Calculated properties

compound; symmetry; theory; remark; highest phonon wavenumber at q = 0 (without LO–TO splitting) [cm⁻¹]
Ba1 O6 Ru1 V1; P312; CHGNet 0.3.0 (machine-learned potential); "not the ground state; without LO-TO splitting"; 655